Calculated properties

## wolframite-type nickel tungstate, substitutional Fe impurity at the Ni site, 1 in 4
vdW-DF results
net spin magnetization integrated over the cell: 10 Bohr magnetons
maximum site-projected spin moment: 3.724 Bohr magnetons

## tetragonal LaVO4 (space group I41/amd), Pd substituting for V, 1 in 6
PBEsol results
net spin magnetization integrated over the cell: 1 Bohr magnetons
maximum site-projected spin moment: 0.318 Bohr magnetons

## RbKS (space group Pnma), Ca substituting for Rb, 1 in 8
TASK results
net spin magnetization integrated over the cell: 1 Bohr magnetons
maximum site-projected spin moment: 0.124 Bohr magnetons

## monocalcium aluminate (space group P2_1/m), substitutional H impurity at the O site (site 3 of 4), 1 in 16
OFR2 results
net spin magnetization integrated over the cell: 1 Bohr magnetons
maximum site-projected spin moment: 0.089 Bohr magnetons

## altaite (lead telluride), substitutional Ti impurity at the Pb site, 1 in 16
r2SCAN+rVV10 results
net spin magnetization integrated over the cell: 1.991 Bohr magnetons
maximum site-projected spin moment: 1.788 Bohr magnetons

## Ruddlesden-Popper SrGd2Al2O7, neutral Gd monovacancy, 48-atom cell
MVS results
net spin magnetization integrated over the cell: 46 Bohr magnetons
maximum site-projected spin moment: 6.752 Bohr magnetons

## Ba5Bi2O2 (space group P4/mmm), neutral Ba monovacancy (13-fold site), 36-atom cell
PBEsol results
remark: doubtful
net spin magnetization integrated over the cell: 0.225 Bohr magnetons
maximum site-projected spin moment: 0.020 Bohr magnetons

## Ba2CdAsBi (space group Cmc21), Ge substituting for As, 1 in 6
r2SCAN results
net spin magnetization integrated over the cell: 0.921 Bohr magnetons
maximum site-projected spin moment: 0.306 Bohr magnetons

## MgZrTa2O8 (space group P2), neutral antisite Mg on the Ta sublattice (site 2 of 2), 24-atom cell
LDA results
remark: doubtful: the moment doesn't fit the electron count, so bands are partly filled on this k-mesh
net spin magnetization integrated over the cell: 1.855 Bohr magnetons
maximum site-projected spin moment: 0.522 Bohr magnetons

## γ-magnesium orthosilicate, substitutional Mn impurity at the Si site, 1 in 8
OFR2 results
net spin magnetization integrated over the cell: 2.999 Bohr magnetons
maximum site-projected spin moment: 2.617 Bohr magnetons

## stannite-type Cu2CdSiTe4, substitutional Zr impurity at the Cu site, 1 in 8
HSE06 results
remark: doubtful
net spin magnetization integrated over the cell: 0.250 Bohr magnetons
maximum site-projected spin moment: 0.126 Bohr magnetons

## Sr2NH (space group R-3m), neutral Sr vacancy, 28-atom cell
r2SCAN results
net spin magnetization integrated over the cell: 2 Bohr magnetons
maximum site-projected spin moment: 0.595 Bohr magnetons

## Ag2AlBO4 (space group I-4), substitutional Pb impurity at the Al site, 1 in 4
r2SCAN results
net spin magnetization integrated over the cell: 0.926 Bohr magnetons
maximum site-projected spin moment: 0.118 Bohr magnetons

## NaCrSe2 (space group P-3m1), Ni substituting for Cr, 1 in 9
LDA results
net spin magnetization integrated over the cell: 23 Bohr magnetons
maximum site-projected spin moment: 3.344 Bohr magnetons

## triclinic copper tungstate (space group P-1), substitutional Sc impurity at the W site, 1 in 4
HSE06 results
remark: not the ground state; doubtful: two programs disagree under PBEsol
net spin magnetization integrated over the cell: 3 Bohr magnetons

## Sr2HgO2Br2 (space group C2/m), neutral Sr vacancy, 28-atom cell
PBEsol results
remark: doubtful: the moment doesn't fit the electron count, so bands are partly filled on this k-mesh
net spin magnetization integrated over the cell: 1.865 Bohr magnetons
maximum site-projected spin moment: 0.345 Bohr magnetons